First-principles data

Formula  Space group  expt.  Method  Result
calcium tetraboride  P4/mbm  -  r²SCAN  volume 10.4 Å³ per atom
α-manganese sulphate  -  formation enthalpy = -1064 kJ/mol (298 K)  r2SCAN+U  formation energy -1.85 eV per atom
BiAuCs2  P2_1/m  -  r²SCAN  volume 45.8 Å³ per atom
SnMnZn2O6  P-31c  -  r2SCAN+U+rVV10  magnetic moment 0.30 μB per atom